Computed values

Formula & Symmetry & Functional & Atomic volume [A^3/atom] \\
\hline
tetragonal Al₂Ba₂P₂N & I4/mmm, tetragonal & PBEsol & 23.5 \\
TaTi3Cu3 & P6mm & EAM (force field) & 15.1 \\